compound & symmetry & theory & largest site-resolved magnetic moment [μB] & net magnetization [T] & absolute DOS spin polarization at E_F [%] & energy change from FM to the most stable non-FM ordering [meV per magnetic atom] \\
\hline
Co2O(PO4) & I41/amd & DFT (PBE) & 2.46 & 0.00 & 0.0 & -150 \\
Li2FeH5 & Cmcm, no. 63 & DFT (PBE) & 0.83 & 0.22 & 90 & 1 \\
UNi2Ga & P63/mmc, no. 194 & r2SCAN meta-GGA & 1.88 & 0.00 & 0.0 & -24 \\
U5ON4 & P-1, no. 2 & r2SCAN meta-GGA & 1.65 & 0.00 & 0.0 & -28 \\